Calculated properties

Within HSE06 hybrid DFT, a substitutional Se impurity at the B site (Se(B)) in tungsten monoboride (space group C2/c) (substituted fraction x = 1/14) is found to have a N(E) within ~0.4 eV of EF of 0.293 states/eV per atom.
Within r2SCAN+SOC, intermetallic Ba5CaMg4 (space group P4/mmm) is found to have a N(E) within ~0.4 eV of EF of 1.025 states/eV per atom.
Within TM, a neutral Ga-on-Co antisite (Ga(Co)) in intermetallic Mg2Co3Ga (space group R-3m) (supercell of 24 atoms) is found to have a N(E) within ~0.4 eV of EF of 0.640 states/eV per atom, a spin polarization ratio near the Fermi energy of -36.67 %, a total spin moment per cell of 13.75 μ_B and a maximum site-projected spin moment of 1.403 μ_B.
Within rVV10, a substitutional Sn impurity at the Se site (Sn(Se)) (site 2 of 3) in zirconium triselenide (space group P2_1/m) (substituted fraction x = 1/24) is found to have a N(E) within ~0.4 eV of EF of 0.141 states/eV per atom.